Relaxed structures from a DFT study of Ta on Si's site at the 90° Shockley partial in Si (Fd-3m)

They can include metastable forms and reference structures, such as a clean host or a free molecule. Learned potentials proposed many of the starting structures, and made any amorphous part.

The defect in the dipole's cell (Si575Ta, net moment 1 μB), relaxed in r2SCAN:
576
Lattice="18.8433 -18.9121 -0.0004 21.0148 18.9121 -0.0003 0 0 15.3992" pbc="T T T"
Si 16.442 -13.002 0.035
Si 23.081 -12.99 0.043
Si 18.66 -12.21 0.033
Si 25.254 -12.156 0.039
Si 11.927 -9.858 0.024
Si 7.477 -6.654 0.047
Si 9.708 -5.787 0.043
Si 30.72 3.35 0.031
Si 30.712 5.776 0.029
Si 32.941 6.651 0.035
Si 26.255 9.064 0.003
Si 28.496 9.859 0.028
Si 15.181 12.153 0.032
Si 21.757 12.211 0.031
Si 17.345 13.004 0.029
Si 23.972 13 0.043
Si 21.003 -16.151 0.091
Si 16.529 -15.364 0.068
Si 9.697 -3.37 0.065
Si 31.779 -2.861 0.111
Si 5.068 -2.746 0.101
Si 37.87 -0.399 0.128
Si 35.565 0.368 0.132
Si 35.326 2.736 0.065
Si 8.645 2.901 0.128
Si 4.336 3.57 0.097
Si 17.238 15.358 0.071
Si 23.872 15.36 0.081
Si 19.413 16.165 0.076
Si 2.48 0.404 0.174
Si 4.737 -0.39 0.251
Si 31.278 -0.574 0.384
Si 9.088 0.622 0.53
Si 11.358 0.63 1.425
Si 29.073 -0.62 1.506
Si 15.744 -0.396 1.701
Si 26.431 -3.589 1.835
Si 13.151 -3.474 1.825
Si 19.902 -3.544 1.84
Si 28.641 -2.9 1.818
Si 15.453 -2.742 1.825
Si 22.137 -2.736 1.839
Si 22.376 -0.384 1.803
Si 18.007 0.391 1.772
Si 24.615 0.421 1.787
Si 18.285 2.74 1.823
Si 11.773 2.913 1.786
Si 20.519 3.549 1.842
Si 13.988 3.598 1.806
Si 14.051 5.938 1.846
Si 15.293 -9.842 1.924
Si 21.945 -9.846 1.92
Si 28.522 -9.795 1.873
Si 17.525 -9.057 1.916
Si 24.141 -9.038 1.914
Si 30.743 -6.785 1.871
Si 17.56 -6.694 1.878
Si 24.164 -6.695 1.879
Si 32.922 -5.982 1.95
Si 13.088 -5.855 1.878
Si 19.794 -5.903 1.875
Si 26.369 -5.926 1.86
Si 24.955 2.764 1.85
Si 27.251 3.517 1.873
Si 20.631 5.908 1.873
Si 27.329 5.887 1.902
Si 29.598 6.625 1.948
Si 16.261 6.695 1.867
Si 22.863 6.703 1.887
Si 9.685 6.801 1.864
Si 16.287 9.037 1.903
Si 22.9 9.066 1.919
Si 11.905 9.811 1.871
Si 18.48 9.852 1.912
Si 25.131 9.851 1.932
Si 18.446 12.207 1.946
Si 17.68 -16.146 1.998
Si 19.88 -15.352 2.004
Si 13.087 -13.023 1.965
Si 19.78 -12.996 1.963
Si 15.314 -12.214 1.956
Si 21.978 -12.2 1.961
Si 10.816 -9.028 1.951
Si 10.829 -6.622 1.956
Si 6.321 -5.885 1.977
Si 32.865 -3.649 2.008
Si 6.246 -3.512 2.014
Si 34.991 -2.757 2.009
Si 8.467 -2.647 2.026
Si 38.982 0.403 2.044
Si 31.948 2.658 1.996
Si 5.435 2.771 2.032
Si 34.172 3.516 1.988
Si 7.564 3.664 2.04
Si 7.506 5.995 1.97
Si 29.612 9.031 1.951
Si 25.109 12.222 1.963
Si 20.642 13.005 1.958
Si 20.534 15.361 1.995
Si 22.731 16.155 2.008
Si 1.388 -0.399 2.075
Si 34.595 -0.413 2.14
Si 5.803 0.424 2.201
Si 32.306 0.311 2.269
Si 8.084 -0.309 2.388
Si 12.372 -0.303 3.422
Si 28.062 0.315 3.503
Si 25.762 -0.391 3.645
Si 14.666 0.407 3.599
Si 12.026 -2.646 3.741
Si 19.077 -0.401 3.712
Si 21.328 0.411 3.736
Si 14.994 2.752 3.725
Si 10.77 3.761 3.737
Si 18.64 -9.841 3.846
Si 25.226 -9.822 3.843
Si 14.171 -9.049 3.846
Si 20.855 -9.047 3.841
Si 27.422 -9.046 3.8
Si 14.201 -6.668 3.808
Si 20.889 -6.689 3.805
Si 27.429 -6.726 3.787
Si 29.647 -6.048 3.785
Si 16.456 -5.903 3.799
Si 23.103 -5.884 3.8
Si 29.658 -3.744 3.758
Si 16.556 -3.54 3.758
Si 23.209 -3.528 3.767
Si 18.82 -2.752 3.764
Si 25.429 -2.734 3.751
Si 28.4 2.665 3.764
Si 21.603 2.762 3.768
Si 17.219 3.533 3.75
Si 23.862 3.556 3.781
Si 17.326 5.887 3.786
Si 23.968 5.918 3.811
Si 10.778 6.067 3.778
Si 12.997 6.744 3.777
Si 19.539 6.698 3.8
Si 26.221 6.69 3.829
Si 13.003 9.064 3.798
Si 19.575 9.056 3.833
Si 15.204 9.829 3.828
Si 21.788 9.853 3.846
Si 20.998 -16.151 3.938
Si 16.553 -15.348 3.921
Si 16.455 -12.989 3.886
Si 23.079 -12.991 3.893
Si 18.67 -12.201 3.884
Si 25.252 -12.156 3.888
Si 11.932 -9.85 3.875
Si 7.478 -6.655 3.897
Si 9.708 -5.787 3.893
Si 9.697 -3.37 3.915
Si 31.791 -2.891 3.946
Si 5.067 -2.745 3.949
Si 35.357 2.761 3.924
Si 30.732 3.388 3.894
Si 4.333 3.568 3.945
Si 30.72 5.8 3.885
Si 32.952 6.664 3.888
Si 26.255 9.067 3.857
Si 28.498 9.857 3.878
Si 15.179 12.162 3.864
Si 21.758 12.213 3.879
Si 17.35 12.998 3.876
Si 23.972 13.002 3.891
Si 17.255 15.35 3.917
Si 23.871 15.362 3.929
Si 19.428 16.163 3.927
Si 37.955 -0.391 3.993
Si 2.464 0.402 4.013
Si 35.707 0.408 4.021
Si 8.644 2.901 3.978
Si 4.727 -0.39 4.094
Si 31.342 -0.609 4.284
Si 9.086 0.622 4.381
Si 29.117 -0.601 5.349
Si 11.356 0.63 5.275
Si 15.74 -0.396 5.551
Si 22.441 -0.384 5.643
Si 18.002 0.394 5.625
Si 24.716 0.406 5.608
Si 11.772 2.912 5.636
Si 28.522 -9.791 5.723
Si 30.744 -6.776 5.721
Si 17.566 -6.689 5.73
Si 24.174 -6.686 5.728
Si 13.087 -5.855 5.728
Si 19.801 -5.898 5.727
Si 26.379 -5.912 5.708
Si 26.452 -3.572 5.68
Si 13.15 -3.474 5.675
Si 19.913 -3.539 5.693
Si 28.668 -2.881 5.661
Si 15.451 -2.742 5.675
Si 22.152 -2.732 5.692
Si 18.283 2.742 5.676
Si 24.98 2.755 5.693
Si 27.278 3.486 5.698
Si 13.986 3.6 5.658
Si 20.518 3.552 5.694
Si 14.05 5.939 5.699
Si 20.629 5.91 5.724
Si 27.342 5.867 5.742
Si 16.261 6.693 5.712
Si 22.861 6.705 5.738
Si 9.684 6.804 5.715
Si 16.29 9.032 5.742
Si 11.905 9.818 5.723
Si 13.097 -13.013 5.818
Si 19.785 -12.991 5.816
Si 15.323 -12.206 5.808
Si 21.983 -12.195 5.812
Si 15.299 -9.836 5.775
Si 21.95 -9.84 5.771
Si 17.531 -9.052 5.768
Si 10.817 -9.026 5.803
Si 24.147 -9.031 5.764
Si 10.829 -6.621 5.807
Si 32.932 -5.993 5.793
Si 6.32 -5.883 5.826
Si 32.886 -3.665 5.845
Si 35.01 -2.761 5.848
Si 31.972 2.668 5.841
Si 34.189 3.529 5.844
Si 7.505 5.997 5.82
Si 29.602 6.628 5.805
Si 29.613 9.033 5.805
Si 22.899 9.068 5.769
Si 18.482 9.85 5.761
Si 25.13 9.855 5.784
Si 18.451 12.204 5.795
Si 25.107 12.225 5.814
Si 20.646 13.004 5.808
Si 20.541 15.359 5.847
Si 17.691 -16.14 5.856
Si 19.888 -15.348 5.858
Si 6.244 -3.51 5.863
Si 8.465 -2.646 5.876
Si 1.41 -0.397 5.939
Si 39.019 0.412 5.921
Si 5.432 2.772 5.882
Si 7.562 3.664 5.89
Si 22.735 16.156 5.862
Si 34.679 -0.409 5.97
Si 5.794 0.423 6.048
Si 32.424 0.335 6.076
Si 8.077 -0.308 6.237
Si 12.37 -0.303 7.271
Si 28.129 0.335 7.378
Si 14.663 0.406 7.448
Si 25.812 -0.385 7.52
Si 27.439 -6.711 7.637
Si 29.655 -6.022 7.637
Si 16.456 -5.902 7.649
Si 29.689 -3.712 7.604
Si 16.556 -3.539 7.606
Si 23.228 -3.521 7.621
Si 18.82 -2.751 7.61
Si 25.458 -2.725 7.605
Si 12.025 -2.646 7.591
Si 19.092 -0.401 7.551
Si 21.352 0.408 7.565
Si 14.993 2.75 7.574
Si 28.418 2.681 7.619
Si 21.611 2.76 7.612
Si 17.216 3.538 7.601
Si 23.873 3.548 7.621
Si 10.769 3.762 7.587
Si 17.324 5.893 7.637
Si 10.777 6.068 7.627
Si 12.994 6.75 7.63
Si 16.457 -12.989 7.739
Si 23.083 -12.986 7.744
Si 18.672 -12.2 7.736
Si 25.256 -12.15 7.739
Si 11.933 -9.85 7.727
Si 18.643 -9.839 7.698
Si 25.232 -9.814 7.693
Si 14.172 -9.049 7.696
Si 20.859 -9.044 7.692
Si 27.428 -9.034 7.651
Si 7.475 -6.651 7.746
Si 14.201 -6.668 7.658
Si 20.897 -6.685 7.656
Si 23.114 -5.877 7.651
Si 9.707 -5.786 7.743
Si 30.728 5.79 7.736
Si 23.972 5.912 7.656
Si 19.538 6.699 7.651
Si 26.226 6.677 7.67
Si 32.955 6.663 7.74
Si 13 9.073 7.652
Si 19.574 9.057 7.684
Si 26.257 9.06 7.703
Si 15.211 9.81 7.67
Si 21.787 9.854 7.697
Si 28.495 9.862 7.726
Si 15.196 12.135 7.695
Si 21.757 12.214 7.731
Si 17.356 12.996 7.724
Si 23.97 13.004 7.744
Si 21.003 -16.148 7.793
Si 16.553 -15.349 7.776
Si 9.695 -3.369 7.765
Si 31.831 -2.879 7.771
Si 5.067 -2.745 7.802
Si 35.359 2.753 7.782
Si 8.642 2.902 7.828
Si 30.752 3.37 7.755
Si 4.336 3.572 7.798
Si 17.259 15.348 7.766
Si 23.871 15.363 7.783
Si 19.431 16.163 7.779
Si 37.957 -0.391 7.853
Si 2.474 0.405 7.879
Si 35.706 0.398 7.897
Si 4.732 -0.389 7.952
Si 31.505 -0.573 8.058
Si 9.083 0.622 8.23
Si 11.353 0.63 9.124
Si 29.267 -0.543 9.227
Si 15.743 -0.396 9.396
Si 13.15 -3.474 9.524
Si 19.909 -3.541 9.539
Si 26.484 -3.541 9.544
Si 28.712 -2.824 9.514
Si 15.451 -2.742 9.523
Si 22.147 -2.731 9.536
Si 22.432 -0.383 9.488
Si 18.007 0.394 9.463
Si 24.705 0.406 9.455
Si 18.285 2.742 9.521
Si 24.978 2.754 9.543
Si 11.771 2.912 9.485
Si 27.276 3.483 9.55
Si 13.986 3.597 9.506
Si 20.52 3.55 9.538
Si 14.051 5.936 9.545
Si 15.294 -9.845 9.625
Si 21.957 -9.834 9.622
Si 28.524 -9.787 9.572
Si 17.526 -9.057 9.617
Si 24.156 -9.019 9.614
Si 30.748 -6.758 9.57
Si 17.563 -6.693 9.578
Si 24.19 -6.67 9.581
Si 32.954 -6.038 9.622
Si 13.087 -5.855 9.578
Si 19.798 -5.9 9.574
Si 26.403 -5.887 9.562
Si 32.912 -3.729 9.643
Si 20.631 5.91 9.571
Si 27.34 5.866 9.592
Si 29.597 6.634 9.643
Si 16.259 6.699 9.567
Si 22.863 6.703 9.583
Si 9.685 6.806 9.565
Si 16.286 9.041 9.602
Si 29.61 9.037 9.649
Si 22.899 9.066 9.617
Si 11.901 9.83 9.579
Si 18.481 9.851 9.613
Si 25.131 9.851 9.63
Si 18.447 12.204 9.649
Si 17.689 -16.143 9.711
Si 19.887 -15.347 9.711
Si 13.087 -13.035 9.669
Si 19.787 -12.99 9.667
Si 15.313 -12.218 9.659
Si 21.986 -12.19 9.663
Si 10.816 -9.026 9.652
Si 10.829 -6.62 9.656
Si 6.32 -5.884 9.677
Si 6.245 -3.511 9.715
Si 35.014 -2.762 9.698
Si 8.466 -2.646 9.726
Si 31.961 2.596 9.706
Si 5.436 2.773 9.733
Si 34.169 3.499 9.698
Si 7.564 3.667 9.741
Si 7.508 6 9.67
Si 25.108 12.222 9.663
Si 20.643 13.004 9.661
Si 20.536 15.36 9.703
Si 22.732 16.156 9.715
Si 1.403 -0.396 9.798
Si 34.639 -0.416 9.832
Si 39.006 0.407 9.787
Si 5.8 0.425 9.903
Si 32.356 0.232 10.045
Si 8.081 -0.309 10.089
Si 12.372 -0.303 11.119
Si 28.023 0.322 11.266
Si 14.667 0.406 11.295
Si 12.026 -2.646 11.441
Si 19.081 -0.401 11.396
Si 25.75 -0.402 11.383
Si 21.334 0.41 11.406
Si 14.995 2.75 11.422
Si 17.219 3.536 11.449
Si 10.771 3.761 11.436
Si 18.637 -9.846 11.547
Si 25.244 -9.798 11.543
Si 14.168 -9.053 11.545
Si 20.854 -9.049 11.54
Si 27.446 -9.013 11.5
Si 14.199 -6.67 11.507
Si 20.889 -6.691 11.503
Si 27.466 -6.678 11.49
Si 29.693 -5.973 11.5
Si 16.454 -5.904 11.497
Si 23.105 -5.884 11.499
Si 29.722 -3.629 11.48
Si 16.554 -3.541 11.454
Si 23.207 -3.529 11.466
Si 18.817 -2.752 11.457
Si 25.432 -2.739 11.457
Ta 30.519 -0.916 11.55
Si 28.399 2.671 11.478
Si 21.606 2.761 11.46
Si 23.867 3.552 11.467
Si 17.325 5.892 11.487
Si 23.97 5.915 11.504
Si 10.779 6.067 11.476
Si 12.998 6.743 11.475
Si 19.539 6.698 11.5
Si 26.224 6.682 11.517
Si 13.005 9.064 11.495
Si 19.574 9.057 11.534
Si 15.205 9.828 11.533
Si 21.788 9.852 11.546
Si 21.006 -16.146 11.643
Si 16.539 -15.36 11.627
Si 16.448 -13 11.589
Si 23.089 -12.98 11.593
Si 18.664 -12.206 11.585
Si 25.263 -12.139 11.588
Si 11.93 -9.855 11.575
Si 7.477 -6.654 11.596
Si 9.707 -5.787 11.593
Si 9.697 -3.37 11.615
Si 32 -2.911 11.606
Si 35.343 2.731 11.633
Si 30.727 3.392 11.58
Si 4.34 3.576 11.647
Si 30.711 5.801 11.573
Si 32.943 6.657 11.585
Si 26.256 9.062 11.551
Si 28.496 9.858 11.577
Si 15.181 12.159 11.574
Si 21.756 12.212 11.582
Si 17.351 12.997 11.58
Si 23.971 13.001 11.593
Si 17.244 15.346 11.624
Si 23.871 15.361 11.633
Si 19.419 16.161 11.634
Si 5.067 -2.745 11.652
Si 37.929 -0.397 11.718
Si 2.474 0.406 11.731
Si 8.645 2.901 11.678
Si 4.733 -0.39 11.803
Si 35.659 0.371 11.765
Si 9.089 0.622 12.08
Si 11.359 0.63 12.974
Si 15.742 -0.396 13.246
Si 22.395 -0.385 13.333
Si 18.005 0.393 13.314
Si 24.647 0.416 13.302
Si 11.774 2.912 13.335
Si 28.523 -9.791 13.421
Si 30.749 -6.778 13.427
Si 17.557 -6.699 13.427
Si 24.174 -6.684 13.428
Si 13.086 -5.856 13.427
Si 19.792 -5.905 13.423
Si 26.384 -5.911 13.413
Si 26.454 -3.573 13.38
Si 13.15 -3.474 13.374
Si 19.901 -3.545 13.387
Si 28.666 -2.83 13.411
Si 15.451 -2.742 13.373
Si 22.137 -2.736 13.386
Si 28.879 -0.485 13.359
Si 18.284 2.742 13.371
Si 24.962 2.76 13.392
Si 27.26 3.495 13.402
Si 13.989 3.597 13.356
Si 20.519 3.55 13.388
Si 14.052 5.936 13.395
Si 20.631 5.909 13.421
Si 27.334 5.873 13.441
Si 16.261 6.698 13.416
Si 22.863 6.703 13.433
Si 9.685 6.804 13.412
Si 11.904 9.815 13.415
Si 13.064 -13.056 13.514
Si 19.783 -12.994 13.515
Si 15.296 -12.233 13.505
Si 21.982 -12.196 13.511
Si 15.285 -9.856 13.473
Si 21.95 -9.841 13.469
Si 17.519 -9.065 13.466
Si 10.815 -9.028 13.501
Si 24.148 -9.029 13.463
Si 10.829 -6.622 13.505
Si 32.932 -6.004 13.514
Si 6.321 -5.884 13.526
Si 34.987 -2.747 13.548
Si 31.968 0.143 13.524
Si 31.891 2.568 13.508
Si 34.125 3.469 13.534
Si 7.507 5.998 13.519
Si 29.596 6.626 13.498
Si 16.287 9.04 13.454
Si 29.61 9.032 13.502
Si 22.9 9.066 13.467
Si 18.481 9.851 13.464
Si 25.131 9.851 13.48
Si 18.445 12.205 13.502
Si 25.108 12.222 13.512
Si 20.642 13.003 13.511
Si 17.686 -16.147 13.556
Si 19.884 -15.35 13.559
Si 32.877 -3.683 13.602
Si 6.246 -3.512 13.564
Si 8.467 -2.646 13.576
Si 1.401 -0.399 13.647
Si 34.417 -0.434 13.622
Si 39.001 0.405 13.633
Si 5.436 2.772 13.582
Si 7.565 3.665 13.589
Si 20.533 15.358 13.551
Si 22.73 16.154 13.563
Si 5.804 0.424 13.751
Si 8.084 -0.309 13.938
Si 12.374 -0.303 14.971
Si 14.669 0.406 15.147
Si 19.076 -0.402 15.25
Si 25.633 -0.391 15.246
Si 27.856 0.393 15.23
Si 27.423 -9.047 15.35
Si 27.429 -6.727 15.339
Si 29.647 -6.051 15.338
Si 16.453 -5.905 15.347
Si 23.098 -5.89 15.348
Si 29.664 -3.748 15.326
Si 16.553 -3.541 15.305
Si 23.2 -3.535 15.314
Si 18.815 -2.754 15.309
Si 25.422 -2.745 15.304
Si 12.027 -2.646 15.291
Si 21.327 0.411 15.265
Si 14.995 2.75 15.273
Si 28.361 2.706 15.346
Si 21.603 2.761 15.312
Si 17.219 3.535 15.3
Si 23.862 3.555 15.322
Si 10.771 3.762 15.285
Si 17.326 5.891 15.337
Si 10.778 6.067 15.325
Si 12.997 6.745 15.323
Si 13.002 9.066 15.344
Si 18.634 -9.849 15.395
Si 25.227 -9.822 15.392
Si 14.166 -9.055 15.394
Si 20.85 -9.053 15.389
Si 14.198 -6.672 15.356
Si 20.883 -6.695 15.353
Si 23.968 5.917 15.356
Si 19.539 6.697 15.35
Si 26.222 6.684 15.37
Si 19.574 9.055 15.384
Si 15.205 9.823 15.384
Si 21.788 9.851 15.396
